Computed values

With DFT (PBE), we obtain for orthorhombic NbMn (space group Cmmm, orthorhombic) a volume of 15 Å3/atom.
Calculations on monoclinic HfPtS2Se2 (space group P2/m, monoclinic) with optB88-vdW yield a volume of 23 Å3/atom.
With rev-vdW-DF2, we obtain for B2 CoAl a volume of 11 Å3/atom.
Calculations on WSeTe (space group P-6m2) (+1% biaxial strain in the (0001) plane) with rev-vdW-DF2 yield a volume of 23 Å3/atom.